First-principles data

With DFT (r2SCAN), we obtain for a neutral In-on-Pd antisite in PdIn6 in P4/mmm (28-atom cell) a near-Fermi-level density of states (DOS, window half-width ≈ 0.4 eV) of 0.430 states/eV per atom.
With DFT (r2SCAN), we obtain for a (110)-oriented surface of Al2 Fe1 Mn1 in Cmcm (8.1 Å thick film) (remark: doubtful) a WF of 4.64 eV.